DFT results

## PbCoHBP2O9 (space group P-1)
r²SCAN+U results
24 component of the elastic stiffness tensor in Voigt notation: 4.1 GPa
25 component of the elastic stiffness tensor in Voigt notation: -2.0 GPa
26 component of the elastic stiffness tensor in Voigt notation: -2.5 GPa
34 component of the elastic stiffness tensor in Voigt notation: -5.6 GPa
35 component of the elastic stiffness tensor in Voigt notation: 3.3 GPa
36 component of the elastic stiffness tensor in Voigt notation: -2.2 GPa

## TlBe₂NpCl₈ (space group R-3)
r²SCAN+U results
calculated energy gap: 2.86 eV

## CaYAuIn (space group P4mm)
DFT (r2SCAN) results
real permittivity ε′ at 633 nm: -2.1
ε_2 at 633 nm: 13

## Ba₂CuAsP (space group Cmc2₁)
r²SCAN+rVV10 results
Ba 5p orbital occupancy per atom: 6.0
normalized first moment of the occupied Ba 5p projected density of states about E_F: -13.16 eV
Cu 3d orbital occupancy per atom: 9.7
normalized first moment of the occupied Cu 3d projected density of states about E_F: -2.86 eV
As 4s orbital occupancy per atom: 1.8
normalized first moment of the occupied As 4s projected density of states about E_F: -9.63 eV

## LaPdAlGe2 (space group I-4m2)
DFT (r2SCAN) results
electric field gradient V_zz at Ge: 9.71 ×10²¹ V/m²
EFG asymmetry (Ge): 0.30
magnitude of C_Q(Ge): 46.0 MHz
position of the highest-frequency peak in the germanium NQR spectrum: 7.61 MHz

## Mg₄RhBi (space group C2/c)
DFT (r2SCAN) results
Bader volume averaged over Mg sites: 9.5 Å³
Bader volume averaged over Rh sites: 45.6 Å³
Bader volume averaged over Bi sites: 63.6 Å³

## W2Ir5Pt (space group Amm2)
DFT (r2SCAN) results
NN Ir–Ir separation: 2.71 angstrom
W–Ir nearest-neighbor distance: 2.71 angstrom
W–Pt nearest-neighbor distance: 2.73 angstrom

## Sc2TiNi3 (space group Immm)
DFT (r2SCAN) results
Sc-3d N(E_F) per eV per Sc atom: 0.55
Ti-3d N(E_F) per eV per Ti atom: 0.59
Ni-3d N(E_F) per eV per Ni atom: 0.21

## Mn₂VO₆ (space group P4₂/mnm)
r²SCAN+U results
11 component of the elastic stiffness tensor in Voigt notation: 302 GPa
12 component of the elastic stiffness tensor in Voigt notation: 205 GPa
13 component of the elastic stiffness tensor in Voigt notation: 166 GPa
33 component of the elastic stiffness tensor in Voigt notation: 499 GPa
44 component of the elastic stiffness tensor in Voigt notation: 150 GPa
66 component of the elastic stiffness tensor in Voigt notation: 237 GPa

## MnAu₄Sn (space group P4/mmm)
DFT (r2SCAN) results
ρλ along the worst axis: 38.6 ×10⁻¹⁶ Ω m²

## Rb₂YTe₃O₁₂ (space group R-3m)
DFT (r2SCAN) results
ρλ along the worst axis: 110 ×10⁻¹⁶ Ω m²
transport spin polarization: -100 %

## Ba2Ta2O7 (space group C2/m)
DFT (r2SCAN) results
46 component of the elastic stiffness tensor in Voigt notation: 15.1 GPa

## Mg₁₃Ag₂ (space group P-1)
DFT (r2SCAN) results
incompressibility: 43 GPa

## Rb₂KHTe (space group P4/mmm)
r²SCAN+rVV10 results
enthalpy of formation: -0.86 eV/atom

## CdHf(BO₃)₂ (space group R-3)
r²SCAN shifted to the HSE06 gap results
static refractive index n(0): 1.83
electronic part of the relative permittivity (ε_el): 3.35
RI at 589 nm: 1.85
static electronic birefringence: 0.074
birefringence at a wavelength of 589 nm: 0.077
Abbe value: 53

## Cs₂RbNpF₈ (space group I-4m2)
DFT (r2SCAN) results
cell volume per atom: 21.1 A^3/atom

## MnCu₃Au₃ (space group P6₃/m)
DFT (r2SCAN) results
Bader volume averaged over Mn sites: 11.6 Å³
Bader volume averaged over Cu sites: 12.3 Å³
Bader volume averaged over Au sites: 18.5 Å³

## barium vanadium sulfide (space group Cc)
r²SCAN shifted to the HSE06 gap results
static refractive index n(0): 2.60
electronic part of the relative permittivity (ε_el): 6.78
RI at 589 nm: 3.04
static electronic birefringence: 0.258
birefringence at a wavelength of 589 nm: 0.449
energy at which direct absorption first reaches 1 per micrometre: 2.19 eV

## Sc5Bi2 (space group Cmcm)
DFT (r2SCAN) results
ρλ along the worst axis: 167 ×10⁻¹⁶ Ω m²
transport spin polarization: 6 %

## Y₄As₃Se (space group I4/mmm)
DFT (r2SCAN) results
N(E_F): 0.21 per eV per atom

## V₂CoIr₉ (space group P4/mmm)
DFT (r2SCAN) results
Bader volume averaged over V sites: 8.3 Å³
Bader volume averaged over Co sites: 9.5 Å³
Bader volume averaged over Ir sites: 15.4 Å³

## Lu₂RuB₆ (space group Pbam)
DFT (r2SCAN) results
enthalpy of formation: -0.80 eV/atom

## Y₃Fe₂Ir₄ (space group P-1)
DFT (r2SCAN) results
enthalpy of formation: -0.71 eV/atom

## Y₂NiCu₃ (space group Pmm2)
DFT (r2SCAN) results
11 component of the elastic stiffness tensor in Voigt notation: 100 GPa
12 component of the elastic stiffness tensor in Voigt notation: 68.2 GPa
13 component of the elastic stiffness tensor in Voigt notation: 69.2 GPa
22 component of the elastic stiffness tensor in Voigt notation: 137 GPa
23 component of the elastic stiffness tensor in Voigt notation: 109 GPa
33 component of the elastic stiffness tensor in Voigt notation: 137 GPa